First-principles data

At the r²SCAN+rVV10 level, monoclinic Cu3Ir2Ni3 (P2/m) (3:3 superlattice) (remark: doubtful: it includes the strain energy of another functional's geometry) shows a ΔH_f of 0.10 eV atom⁻¹. According to optB86b-vdW, InGaAl2O6 (Pm) (2 + 2 superlattice) has a theoretical E_g of 2.57 eV. According to r²SCAN+D3(BJ), a sheet of InS (two layers, parallel, S over S) has a theoretical direct band gap of 1.979 eV. According to PBEsol, monoclinic Al3As2Ga3P2Sb2 (Pm) (1:1 superlattice) has a ΔH_f of -0.26 eV atom⁻¹. According to rev-vdW-DF2, a sheet of GeSb2Te4 has a lattice parameter a of 4.236 Å, an average nearest-neighbour interatomic distance of 2.979 Å and a height difference Δz between the highest and lowest atoms of 11.14 Å. According to r²SCAN+D3(BJ), a 2D sheet of stannic selenide (bilayer, parallel stacking, Se above subsurface Se) has an ionization energy of 6.30 eV. According to RPBE, a 2D sheet of PtSSe (two monolayers in the same orientation, sulfur above platinum) (remark: doubtful) has a conduction band minimum below the vacuum level of 3.98 eV. At the PET-MAD-S 1.6 (machine-learned potential) level, hexagonal MoN2Zr (P-6m2) shows a ΔH_f of -1.03 eV atom⁻¹. According to MACE-MPA-0 (machine-learned potential), RbNaH2O2 (Pm) has an average volume per atom of 17.5 Å^3/atom. At the EAM (force field) level, tetragonal Fe6NiPt (P4/mmm) (2:2 superlattice) (remark: doubtful: it relaxed to a cell whose proportions differ from the given one's by over 8%) shows an average volume per atom of 11.6 Å^3/atom. According to r²SCAN+rVV10, a sheet of Hf2N2IBr (remark: doubtful: it includes the strain energy of another functional's geometry) has a ΔH_f of -1.93 eV atom⁻¹. At the optB88-vdW level, Al2VSbO8 (P3m1) (1 + 1 superlattice) (remark: doubtful) shows a hole eff. mass (directional harmonic avg.) of 2.317 m0. At the rVV10 level, a sheet of SnSb2Te4 (two layers, parallel, Te over Sb) shows an ionization energy of 4.92 eV. According to rev-vdW-DF2, a 2D sheet of cobaltous chloride has a conduction band minimum below the vacuum level of 6.27 eV. According to PET-OMat-S (machine-learned potential), TiVSi2 (Immm) has an average volume per atom of 13.8 Å^3/atom. At the BLYP level, orthorhombic AlAsInN (Pmm2) shows a density of states within about 0.4 eV of the Fermi energy of 0.286 states/eV per atom. According to r²SCAN+D3(BJ), a sheet of InTe (two layers, parallel, Te over Te) has an ionization energy of 5.44 eV. At the HSE06@PBE level, a 2D sheet of GaInSSe (untwisted bilayer, S facing a hollow of the other layer) shows a theoretical direct band gap of 1.984 eV. At the PBE+D3(BJ) level, a sheet of GaSe (two layers, turned 180°, Se over a hollow) shows an ionization energy of 5.43 eV. According to PBEsol, trigonal ordered In0.5Ga0.5Sb (P3m1) (1:1 superlattice) has an average volume per atom of 31.6 Å^3/atom. At the PBE level, trigonal AgCo6Ir (P-3m1) (2:2 superlattice) shows a magnetic moment of 1.34 Bohr magnetons per atom. According to PBE, cubic platinum (Fm-3m) has a density of states within about 0.4 eV of the Fermi energy of 1.545 states/eV per atom. At the PBEsol level, monoclinic NiPd2PtSi4 (Pm) (1:1 superlattice) shows a theoretical E_g of 0.00 eV. According to rev-vdW-DF2, monoclinic Ge2SSe3Sn2 (Pm) (4:4 superlattice) has an average volume per atom of 24.9 Å^3/atom.